DFT results

| Compound | Space group | Functional | Result | measured |
|---|---|---|---|---|
| TlGd2CuO4 | P-3m1 | r2SCAN+U+rVV10 | theoretical density 8.12 g cm⁻³; energy relative to competing phases 62 meV atom⁻¹ | - |
| GaVO4 | C2221 | r2SCAN meta-GGA | theoretical density 2.80 g cm⁻³; energy relative to competing phases 36 meV atom⁻¹; cohesive energy (E_coh) 5.44 eV/atom | - |
| Na4TeO5 | P-1, No. 2 | r2SCAN+rVV10 | theoretical density 4.16 g cm⁻³; energy relative to competing phases -87 meV atom⁻¹; cohesive energy (E_coh) 3.87 eV/atom | - |
| Cu24AsSe9S2 | P1, No. 1 | r2SCAN meta-GGA | theoretical density 6.67 g cm⁻³; energy relative to competing phases 38 meV atom⁻¹; cohesive energy (E_coh) 3.59 eV/atom; D(E_F) 0.17 per eV per atom | - |
| CuScW2O8 | C2/c, No. 15 | r2SCAN meta-GGA | theoretical density 7.35 g cm⁻³; energy relative to competing phases 1 meV atom⁻¹; cohesive energy (E_coh) 6.31 eV/atom | - |
| BeIn15As15Se | Cm | HSEsol | theoretical density 5.66 g cm⁻³ | - |
| corundum-type Ti2O3 | - | r2SCAN meta-GGA | theoretical density 4.63 g cm⁻³; energy relative to competing phases -21 meV atom⁻¹; cohesive energy (E_coh) 6.74 eV/atom | density = 4.53 g/cm³ (298 K), cohesive energy = 6.666 eV per atom |
| Pt2Ti4N3 | P-3m1, No. 164 | r2SCAN meta-GGA | theoretical density 9.94 g cm⁻³; energy relative to competing phases 86 meV atom⁻¹; cohesive energy (E_coh) 6.48 eV/atom; D(E_F) 0.50 per eV per atom | - |